| crystal | space group | functional | volume [A^3/atom] |
|---|---|---|---|
| AlGaBi2O8 | Immm | r2SCAN+rVV10 | 11 |